DFT results

* hydroxylated monoclinic HfO2 (-111) with terminal and bridging OH densities of 2.3 and 2.3 nm⁻² respectively, reaction O-H* + SiBr4 → O-SiBr3* + HBr (first ligand exchange), calculated in a cell of 1.31 square nanometers: transition-state theory on HSE06-D3(BJ)//r²SCAN+rVV10 (remark: r2SCAN+rVV10 missed its lab check on barriers; a higher saddle may lie on the way; a lower path may exist) log10 of the rate constant of crossing the barrier in s⁻¹ (from the adsorbed state, 100 °C) -7.0, log10 of the rate constant of crossing the barrier in s⁻¹ (from the adsorbed state, 200 °C) -2.7, log10 of the rate constant of crossing the barrier in s⁻¹ (from the adsorbed state, 300 °C) 0.2, log10 of the rate constant of crossing the barrier in s⁻¹ (from the adsorbed state, 400 °C) 2.1
* aqueous cleavage of the Sn-O bond of Sn(CH3)2(OH)-OSn(OH)2CH3 (a cluster model of a tin-oxo resist) by HF with H3O⁺, explicit solvation by 3 extra waters, 1 molar etchant in preassociated form, bond from metal to entering group formed first: r²SCAN-D4/SMD//B3LYP-D4 (remark: this method missed its lab check; includes the metal's uptake of water; the metal may hold too few waters; forms with a further bridge, which can be much lower, were left out) Gibbs energy of the reactant complex relative to the separated reactants (25 °C) -62.8 kJ/mol, Gibbs energy of the first transition state relative to the separated reactants (Sn-F forms and H transfer, 25 °C) -45.6 kJ/mol, Gibbs energy of the intermediate relative to the separated reactants (with the bond whole and a new group other than water on the metal, 25 °C) -76.7 kJ/mol, Gibbs energy of the second transition state relative to the separated reactants (Sn-O forms and Sn-O breaks, 25 °C) -40.0 kJ/mol, Gibbs energy of the product complex relative to the separated reactants (25 °C) -64.4 kJ/mol
* TiN (Fm-3m), C trapped at a vacancy of Ti, C next to 1 N, host N displaced off the lattice sites, including the vacancy's formation, C taken from diamond, removed Ti referred to the pure element: DFT-r2SCAN (remark: not checked against measurements) solution energy (without zero-point energy) 7.47 eV
* single Pb_ad on Si(111) with all top-layer Si atoms singly Cl-terminated: DFT-PBEsol (remark: the same calculation in r2SCAN+rVV10 missed its lab check on barriers) hopping diffusion barrier in the easiest direction 0.259 eV
* non-crystalline ZrSiO4, reaction Si-O + NH3 → Si-NH2 + H-O of one molecule with one Si-O bond, at one 1.68 Å bond selected for low product energy, attacked Si coordinated by 4 O, leaving O by 1 Si and 2 Zr, its other bonds at 101° and 129° to the breaking bond: transition-state theory on r²SCAN+rVV10 (remark: not checked against measurements; a learned potential made the glass; other bonds change too; may be several orders of magnitude too high; the search is unsure in glasses with a metal; no tunnelling or back reaction) log10 of the rate per bond in s⁻¹ (in equilibrium with the gas at 1 bar, 25 °C) -29.8
* Pb/Ta(110) (single adatom): transition-state theory on RPBE with r²SCAN+rVV10's prefactor (remark: the same calculation in r2SCAN+rVV10 missed its lab check on barriers; only a scale, as the barrier is under 3 kT) rate per path of hopping in the easiest direction (250 °C) 5.8e+10 s⁻¹, rate per path of hopping in the easiest direction (400 °C) 9.9e+10 s⁻¹
* the reaction N2H4* → NH2NH* + H* on Ru(10-15) precovered with 2.4 Me-amd per nm², 1.69 nm² cell, Me-amd: N,N'-dimethylacetamidinate: RPBE//rev-vdW-DF2 (remark: the barrier may be too high, as the path starts above the reactants' lowest state; any barrier to entering the layer is left out) energy of the transition state relative to the gas-phase reactant 0.80 eV
* interstitial O near the interface of SiO2 on the polar faces of Al0.25Ga0.75N, 5.1 Å into the Al0.25Ga0.75N from interface 2, the N face, (000-1), of Al0.25Ga0.75N against SiO2, bonded to 2 Al + 2 Ga at charge +2, bonded to 3 Al at charge -2: HISS (remark: one site in one model; includes a wider rearrangement of the stack; the defect moves or rebonds away from this site; the same calculation in HSE06 missed its lab check) effective correlation energy U (charge +1) 0.57 eV, effective correlation energy U (charge 0) 1.58 eV
* the aqueous cleavage of the Si-N bond of Si(NHSiH3)2(NH2)-NHSiH3 (a cluster model of silicon nitride) by HF2⁻ with NH4⁺, 3 further explicit waters, etchant at 1 mol/L, its parts already together, associative path: PBE0-D3(BJ)/SMD//B3LYP-D4 (remark: this method missed its lab check; probably overstates the barrier, as another protonated group would leave first; ωB97M-V's Si-N barriers are far below those from measured etch rates) Gibbs energy barrier at 25 °C (largest rise from the reactants or any minimum reached first) 43.2 kJ/mol, log10 of the Eyring rate per bond in s⁻¹ (25 °C, 1 mol/L of preassociated etchant) 5.2
* vacant In site near the interface of Al2O3 with In-terminated InP(001), 0.2 Å into the InP from interface 1, the upper cation-terminated (001) face of InP against Al2O3, at a site bonded to 3 O + 2 P, Fermi level at the VBM of InP, against tetragonal In: DFT-HSE06 (remark: one site in one model; a charge may be bound only by the small cell; a hybrid's energy for a metal is a doubtful reference; not checked against measurements) formation energy (charge -2) 5.48 eV
* P42/nmc tetragonal Hf0.5Zr0.5O2 containing 6.25% magnesium and 12.5% tantalum on the metal sites, zero pressure, one Hf13Zr13Ta4Mg2O64 SQS: r²SCAN+rVV10 (remark: this method missed its lab check; the tetragonal cell is distorted, and is tetragonal only on average) energy relative to the polar Pca21 phase 40.1 meV per formula unit
* amorphous indium gallium zinc oxide with an atomic ratio of In:Ga:Zn = 2:1:3, O atom (bonded to 1 In and 2 Zn; to 2 In and 2 Zn without the defect; 2.39 Å from the defect) at an O vacancy holding two H (charge +2; as one H on metal and a hydroxyl; the missing O was bonded to 4 In; nearest metals In at 2.2 Å, In at 2.2 Å, In at 2.5 Å, Zn at 3.0 Å and In at 3.1 Å): HSE06 on r²SCAN geometries (remark: such values missed their lab check; a learned potential made the glass; includes a lasting rearrangement of the glass) quadrupole coupling C_Q of ¹⁷O 4.53 MHz
* carbon (C) (Fd-3m), Ge_C at the 30° Shockley partial, Burgers vector 1/6⟨112⟩, line along ⟨110⟩, glide plane (111), core structure: glide set, with its core atoms paired along the line, one defect per 10.1 Å of line: HSE06 on r²SCAN geometries (remark: not checked against measurements) most stable charge state (at the core, Fermi level at mid-gap) 0.00 e, most stable charge state (in the bulk, Fermi level at mid-gap) 0.00 e, transition level above the bulk valence band (0/-2, at the core) 4.28 eV
* w-aluminum nitride, Sc_Al-Ti_Al associate, charge 0, spin 1/2, about Cs symmetry, nucleus: Al with 4 N at 1.85 to 1.90 Å, 3.19 Å from the atom with the most spin, mean of 2 alike: PBEsol on HSE06 geometries (remark: the isotropic part lacks core polarization) isotropic ²⁷Al hyperfine coupling a 5.53 MHz, axial ²⁷Al hyperfine coupling b (A∥ = a + 2b) 0.89 MHz
* amorphous La2Hf2O7, reaction Hf-O + H2O → Hf-OH + H-O of one molecule with one Hf-O bond, at one typical bond: r²SCAN+rVV10 (remark: this method missed its lab check on reaction energies; a learned potential made the glass; the search is unsure in glasses with a metal; many such bonds gave no path; the energy may include a settling of the glass) reaction energy (from the free gas and the empty glass, negative if favourable) -0.54 eV
* amorphous Ga-Zn-O with Ga:Zn = 2:1, O atom (bonded to 2 Ga and 1 Zn; 2.69 Å from the defect) at interstitial H (charge -1; as a hydroxyl; nearest metals Ga at 2.5 Å, Zn at 2.5 Å, Zn at 2.5 Å, Ga at 3.0 Å and Ga at 3.0 Å): HSE06 on r²SCAN geometries (remark: such values missed their lab check; a learned potential made the glass; metals trap two of the electrons; includes a lasting rearrangement of the glass) quadrupole coupling C_Q of ¹⁷O 6.00 MHz